First-principles data

formula  case  theory  remark  result
transition state for the gas-phase ligand-exchange reaction Al(CH3)2Cl + SiH2I2 → Al(CH3)2I + SiH2ClI  singlet-state reaction  ωB97X-D3(BJ)  -  magnitude of the imaginary frequency 120 cm-1; total Hirshfeld charge on the first reactant's atoms 0.00 e
transition state of the gas-phase ligand exchange Ni(Me-amd)2 + BH3 → NiH(Me-amd) + BH2N(C(CH3)(NCH3))(CH3)  singlet path, step 2 of 2; Me-amd: N,N'-dimethylacetamidinate  ωB97X-D3(BJ)  spin-contaminated  magnitude of the imaginary frequency 108 cm-1; total Hirshfeld charge on the first reactant's atoms 0.14 e
transition state of the gas-phase abstraction Ru(MeCp)2 + CH3 → Ru(cyclo[C(CH2)CHCHCHCH])(MeCp) + CH4  on the doublet potential energy surface  ωB97X-D3(BJ)  -  magnitude of the imaginary frequency 1730 cm-1; total Hirshfeld charge on the first reactant's atoms 0.02 e; net spin population on the first reactant's atoms 0.47
transition state of the gas-phase addition WO2Cl2 + SiCl(CH3)3 → WO(Si(CH3)3(O))Cl3  singlet-state reaction  ωB97X-D3(BJ)  -  magnitude of the imaginary frequency 184 cm-1; total Hirshfeld charge on the first reactant's atoms -0.11 e
the transition state of the gas-phase protolysis SiHCl(OCH3)2 + CH3OH → SiH(OCH3)3 + HCl  singlet path  ωB97X-D3(BJ)  -  magnitude of the imaginary frequency 98 cm-1; total Hirshfeld charge on the first reactant's atoms -0.28 e
the transition state of the gas-phase reaction Mo(cyclo[CH2CHCHCHCHCHCH])(CO)2 + Si(OH)3(Si(OH)3) → Mo(cyclo[CH2CHCHCHCHCHCH])(Si(OH)3)2(CO)2  singlet path; second reactant: a molecular model of an oxygen vacancy, which is an Si-Si bond; surface modeled: silica  ωB97X-D3(BJ)  another of the model's groups binds in the highest saddle, which may lie too low  magnitude of the imaginary frequency 158 cm-1; Mo-O distance (additional bond between the two reactants) 2.57 Å; Mo-O Mayer bond order (additional bond between the two reactants) 0.20; total Hirshfeld charge on the first reactant's atoms 0.06 e
the transition state of the gas-phase protolysis Ru(OH)F4 + H2O → Ru(OH)2F3 + HF  quartet path  ωB97X-D3(BJ)  -  magnitude of the imaginary frequency 330 cm-1; total Hirshfeld charge on the first reactant's atoms -0.04 e; net spin population on the first reactant's atoms 2.93
the transition state of the gas-phase insertion SiH(CH3)3 + SiF2 → CH3Si(CH3)2SiHF2  singlet path  ωB97X-D3(BJ)  -  magnitude of the imaginary frequency 434 cm-1; total Hirshfeld charge on the first reactant's atoms 0.13 e
transition state for the gas-phase ligand-exchange reaction WH(O)F3 + AlH3 → WH2(O)F2 + AlH2F  singlet-state reaction  ωB97X-V  -  magnitude of the imaginary frequency 88 cm-1; O-Al distance (additional bond between the two reactants) 1.76 Å; O-Al Mayer bond order (additional bond between the two reactants) 0.87; total Hirshfeld charge on the first reactant's atoms -0.26 e
Ta(CH3O)2(OH)3 + H2O → Ta(CH3O)(OH)4 + CH3OH protolysis transition state in the gas phase  singlet-state reaction  ωB97X-D3(BJ)  -  magnitude of the imaginary frequency 863 cm-1; total Hirshfeld charge on the first reactant's atoms 0.01 e
TS1 structure on the aqueous-phase pathway for Sc–O scission of Sc(OH)2(H2O)-OSc(OH)2(H2O) (a molecular model of Sc2O3) by the HF2⁻ anion  3 further explicit waters, etchant at 1 mol/L, a path on which the metal first binds the new group; at this point: Sc-F forms  B3LYP-D4/C-PCM  -  magnitude of the imaginary frequency 112 cm-1; angle between the forming bond and the bond to the leaving group 76 degrees
transition state for gas-phase oxidative addition of HCl to RhH(PF3)3 to give RhH2Cl(PF3)3  singlet-state reaction  ωB97X-D3(BJ)  -  magnitude of the imaginary frequency 794 cm-1; total Hirshfeld charge on the first reactant's atoms 0.13 e
transition state of the gas-phase ligand exchange NbH3Cp2 + AlH3 → NbH4Cp + AlH2Cp  singlet channel, step 1 out of 2  ωB97X-D3(BJ)  -  magnitude of the imaginary frequency 182 cm-1; Nb-Al distance (additional bond between the two reactants) 3.15 Å; Nb-Al Mayer bond order (additional bond between the two reactants) 0.20; total Hirshfeld charge on the first reactant's atoms 0.22 e
the transition state of the gas-phase protolysis Pt(CH2CHCH2)2 + HBr → Pt(CH2CHCH2)Br + CH3CHCH2  singlet path  ωB97X-D3(BJ)  -  magnitude of the imaginary frequency 1075 cm-1; Pt-H distance (additional bond between the two reactants) 1.93 Å; Pt-H Mayer bond order (additional bond between the two reactants) 0.20; total Hirshfeld charge on the first reactant's atoms 0.45 e
transition state for the gas-phase ligand-exchange reaction BBr3 + SiH2Cl2 → BHBr2 + SiHBrCl2  singlet-state reaction  ωB97X-D3(BJ)  -  magnitude of the imaginary frequency 121 cm-1; B-Si distance (additional bond between the two reactants) 2.52 Å; B-Si Mayer bond order (additional bond between the two reactants) 0.15; total Hirshfeld charge on the first reactant's atoms -0.12 e
transition state of the gas-phase protolysis Mo((CH3)3CN)2(N(CH3)2)2 + CH3OH → Mo((CH3)3CN)2(N(CH3)2)(CH3O) + HN(CH3)2  singlet-state reaction  ωB97X-D3(BJ)  -  magnitude of the imaginary frequency 647 cm-1; total Hirshfeld charge on the first reactant's atoms 0.08 e
transition state of the gas-phase oxidative addition RhCp + H2S → RhHCp(SH)  singlet-state reaction  ωB97X-D3(BJ)  spin-contaminated  magnitude of the imaginary frequency 468 cm-1; total Hirshfeld charge on the first reactant's atoms -0.10 e; magnitude of the net spin population on the first reactant's atoms 0.01
gas-phase CrO2Cl2 + SiH3 → CrO2Cl + SiH3Cl abstraction transition state  on the doublet potential energy surface  ωB97X-D3(BJ)  -  magnitude of the imaginary frequency 924 cm-1; total Hirshfeld charge on the first reactant's atoms -0.02 e; net spin population on the first reactant's atoms 0.16
transition state of the gas-phase oxidative addition Ru(dmbd)(CO)2 + HF → RuH(dmbd)F(CO)2  singlet path; dmbd: 2,3-dimethylbutadiene  ωB97X-D3(BJ)  -  magnitude of the imaginary frequency 1077 cm-1; total Hirshfeld charge on the first reactant's atoms 0.27 e
Pt(CH3)2(CO)2 + HCOOH → Pt(HCOO)(CH3)(CO)2 + CH4 protolysis transition state in the gas phase  singlet-state reaction  ωB97X-D3(BJ)  -  magnitude of the imaginary frequency 686 cm-1; Pt-H distance (additional bond between the two reactants) 1.96 Å; Pt-H Mayer bond order (additional bond between the two reactants) 0.14; total Hirshfeld charge on the first reactant's atoms 0.40 e
transition state on the gas-phase abstraction pathway from B(CH3)3 + O to B(CH2)(CH3)2 + OH  reaction path with spin multiplicity 3  ωB97X-D3(BJ)  -  magnitude of the imaginary frequency 1315 cm-1; total Hirshfeld charge on the first reactant's atoms 0.11 e; net spin population on the first reactant's atoms 0.49
transition state for the gas-phase ligand-exchange reaction PtCl2(CO)2 + In(CH3)3 → Pt(CH3)Cl(CO)2 + In(CH3)2Cl  singlet-state reaction  ωB97X-D3(BJ)  -  magnitude of the imaginary frequency 162 cm-1; total Hirshfeld charge on the first reactant's atoms 0.12 e
Sn(CH3)4 + HCOOH → Sn(HCOO)(CH3)3 + CH4 protolysis transition state in the gas phase  singlet-state reaction  ωB97X-D3(BJ)  -  magnitude of the imaginary frequency 1181 cm-1; total Hirshfeld charge on the first reactant's atoms 0.22 e
transition state for the gas-phase ligand-exchange reaction HfH2Cl2 + SiH4 → HfH3Cl + SiH3Cl  singlet-state reaction  ωB97X-D3(BJ)  -  magnitude of the imaginary frequency 207 cm-1; Hf-Si distance (additional bond between the two reactants) 2.80 Å; Hf-Si Mayer bond order (additional bond between the two reactants) 0.33; Hf-H distance (additional bond between the two reactants) 2.29 Å; Hf-H Mayer bond order (additional bond between the two reactants) 0.16; total Hirshfeld charge on the first reactant's atoms -0.05 e